1. Mg2BiAsP2 (P1, No. 1): SCAN+rVV10 (remark: doubtful: the cell and its end members may not have kept one structure) energy of mixing from Mg2AsP3 and Mg2Bi3As in the C2 structure 37.60 meV/atom